Calculated properties

formula  space group  case  functional  remark  result
β-Si3N4  P63/m  Hf on Si's site next to Mg on Si's site, net spin 0 μB at charge 0 and 1 μB at charge -1  HSE06  such values missed their lab check  E_rel (q = -1, from the q = 0 geometry) 3.47 eV
alpha-Al2O3  R-3c  N on O's site, net spin 1 μB at charge +2 and 0 μB at charge +1  r²SCAN  the spin is unsure; from an extrapolated curve; such values missed their lab check  E_rel (q = +2, from the q = +1 geometry) 1.49 eV; Huang–Rhys factor in charge state +2, starting from the geometry of charge state +1 22
monoclinic zirconium dioxide  -  Se_{O}, O sublattice position coordinated by 3 Zr atoms, mean separation 2.09 Å, total spin magnetization 0 μB (charge state 0), 1 μB (charge state -1)  HISS  from an extrapolated curve; such values missed their lab check  E_rel (q = -1, from the q = 0 geometry) 0.73 eV; Huang–Rhys factor in charge state -1, starting from the geometry of charge state 0 15
alpha-quartz silica  P3221, #154  Zr_{Si}-Zr_{Si} complex, M_tot = 0 μ_B at q = 0, M_tot = 1 μ_B at q = -1, metastable state at q = 0  HISS  the same atoms are lower as another defect; the pair isn't bound at some charges; such values missed their lab check  E_rel (q = 0, from the q = -1 geometry) 1.98 eV; Huang–Rhys factor in charge state 0, starting from the geometry of charge state -1 74; effective phonon energy at charge 0, 0/-1 configuration coordinate 23 meV; E_rel (q = -1, from the q = 0 geometry) 1.88 eV; Huang–Rhys factor in charge state -1, starting from the geometry of charge state 0 54; effective phonon energy at charge -1, 0/-1 configuration coordinate 30 meV
wurtzite AlN  P63mc  Ir on Al's site, net spin 2 μB at charge 0 and 3 μB at charge -1  r²SCAN  such values missed their lab check  E_rel (q = 0, from the q = -1 geometry) 0.87 eV; Huang–Rhys factor in charge state 0, starting from the geometry of charge state -1 44; effective phonon energy at charge 0, 0/-1 configuration coordinate 16 meV; E_rel (q = -1, from the q = 0 geometry) 0.95 eV; Huang–Rhys factor in charge state -1, starting from the geometry of charge state 0 44; effective phonon energy at charge -1, 0/-1 configuration coordinate 18 meV
4H-silicon carbide  -  H_{i}-v_{C} complex, C(h) site, total magnetization 1 μ_B (q = +2) and 0 μ_B (q = +1), metastable structure at q = +1  HSE06  one charge is never the lowest (negative U); such values missed their lab check  E_rel (q = +2, from the q = +1 geometry) 0.71 eV; Huang–Rhys factor in charge state +2, starting from the geometry of charge state +1 17; effective phonon energy at charge +2, +2/+1 configuration coordinate 38 meV; E_rel (q = +1, from the q = +2 geometry) 0.64 eV; Huang–Rhys factor in charge state +1, starting from the geometry of charge state +2 14; effective phonon energy at charge +1, +2/+1 configuration coordinate 41 meV
α-gallium nitride  -  N_{i}-In_{Ga} complex, spin-polarized, total moment 1 μB at charge state 0 and 0 μB at charge state -1  HISS  the pair isn't bound at some charges; such values missed their lab check  E_rel (q = 0, from the q = -1 geometry) 0.98 eV; Huang–Rhys factor in charge state 0, starting from the geometry of charge state -1 30; effective phonon energy at charge 0, 0/-1 configuration coordinate 30 meV; E_rel (q = -1, from the q = 0 geometry) 0.90 eV; Huang–Rhys factor in charge state -1, starting from the geometry of charge state 0 24; effective phonon energy at charge -1, 0/-1 configuration coordinate 33 meV
HZO  Pc, #7  Rh_{Hf}, M_tot = 0 μ_B at q = -3, M_tot = 1 μ_B at q = -4, metastable state at q = -3  r²SCAN  it has rearranged away from the named sites; one charge is never the lowest (negative U); such values missed their lab check  E_rel (q = -3, from the q = -4 geometry) 1.39 eV; Huang–Rhys factor in charge state -3, starting from the geometry of charge state -4 41; effective phonon energy at charge -3, -3/-4 configuration coordinate 30 meV; effective phonon energy at charge -4, -3/-4 configuration coordinate 21 meV
monoclinic IGZO  P2/m, #10  v_{In}-Si_{Ga} complex, ordered-cation cell, In site, coordination number 6 (O), d_avg = 2.19 Å, M = 1 μB (q = -1), M = 0 μB (q = -2)  HISS  such values missed their lab check  E_rel (q = -1, from the q = -2 geometry) 1.29 eV; Huang–Rhys factor in charge state -1, starting from the geometry of charge state -2 41; effective phonon energy at charge -1, -1/-2 configuration coordinate 27 meV; E_rel (q = -2, from the q = -1 geometry) 1.40 eV; Huang–Rhys factor in charge state -2, starting from the geometry of charge state -1 39; effective phonon energy at charge -2, -1/-2 configuration coordinate 32 meV
baddeleyite-type hafnia  -  H_{i}-S_{O} complex, O sublattice position coordinated by 3 Hf atoms, mean separation 2.08 Å, total spin magnetization 1 μB (charge state +2), 0 μB (charge state +1)  HSE06  it has rearranged away from the named sites; one charge is never the lowest (negative U); such values missed their lab check  E_rel (q = +2, from the q = +1 geometry) 1.10 eV; Huang–Rhys factor in charge state +2, starting from the geometry of charge state +1 31; effective phonon energy at charge +2, +2/+1 configuration coordinate 30 meV; E_rel (q = +1, from the q = +2 geometry) 1.45 eV; Huang–Rhys factor in charge state +1, starting from the geometry of charge state +2 38; effective phonon energy at charge +1, +2/+1 configuration coordinate 34 meV
diamond cubic silicon  -  S_{Si}-Ge_{Si} complex, spin-polarized, total moment 0 μB at charge state +2 and 1 μB at charge state +1  HISS  such values missed their lab check  E_rel (q = +2, from the q = +1 geometry) 0.24 eV; Huang–Rhys factor in charge state +2, starting from the geometry of charge state +1 11; effective phonon energy at charge +2, +2/+1 configuration coordinate 22 meV; E_rel (q = +1, from the q = +2 geometry) 0.17 eV; Huang–Rhys factor in charge state +1, starting from the geometry of charge state +2 8.4; effective phonon energy at charge +1, +2/+1 configuration coordinate 20 meV
wurtzite zinc oxide  -  As_{O}, spin-polarized, total moment 1 μB at charge state +4 and 0 μB at charge state +3  HSE06  it has rearranged away from the named sites; one charge is never the lowest (negative U); the same atoms are lower as another defect; an unsure charge correction; such values missed their lab check  E_rel (q = +4, from the q = +3 geometry) 0.87 eV; Huang–Rhys factor in charge state +4, starting from the geometry of charge state +3 35; effective phonon energy at charge +4, +4/+3 configuration coordinate 21 meV; E_rel (q = +3, from the q = +4 geometry) 0.97 eV; Huang–Rhys factor in charge state +3, starting from the geometry of charge state +4 35; effective phonon energy at charge +3, +4/+3 configuration coordinate 24 meV